Simulation summary

| Compound | Symmetry | Case | Method | Result |
|---|---|---|---|---|
| Au3Sc4Ge(10-10) slab | R-3m | 5.5 Å thick film | HSE06 | density of states within about 0.2 eV of the Fermi energy 0.437 states/eV per atom |
| SnAt2 | P63mc | atomically thin sheet, 3-layer-thick film | HSE06 | average electron effective mass 0.18 m0 |